Simulation summary

B3LYP-D4/C-PCM with 12 explicit outer waters predicts that [Fe(OH)$_{3}$(H$_{2}$O)$_{3}$] in water (octahedral sextet, five unpaired electrons) has a mean Fe–OH bond distance of 1.949 angstrom, a mean bond length ⟨Fe–O$_{w}$⟩ of 2.196 angstrom, an average hydrogen-bond number ⟨N$_{HB}$⟩ (donor: solute, acceptor: outer waters) of 7.5 and a ⟨n$_{HB}$⟩ accepted from outer-shell waters of 6.5.
B3LYP-D4/C-PCM with 12 explicit outer waters predicts that the aqueous [Fe(OH)$_{4}$]⁻ ion (tetrahedral, sextet) has a mean Fe–OH bond distance of 1.896 angstrom, an average hydrogen-bond number ⟨N$_{HB}$⟩ (donor: solute, acceptor: outer waters) of 4 and a ⟨n$_{HB}$⟩ accepted from outer-shell waters of 7.